Within HSE06 on r2SCAN geometries, an O atom (bonded to 2 In, 1 Ga and 1 Zn; 3.47 Å from the defect) at interstitial H (charge +1; as a hydroxyl; nearest metals Ga at 2.4 Å, Ga at 2.7 Å, Zn at 2.7 Å, Ga at 2.8 Å and Ga at 3.2 Å) in InGaZnO4 in the amorphous state (remark: such values missed their lab check; a learned potential made the glass; includes a lasting rearrangement of the glass; the sign means little, as η is near 1) is found to have a nuclear quadrupole coupling constant C_Q of ¹⁷O of 4.19 MHz.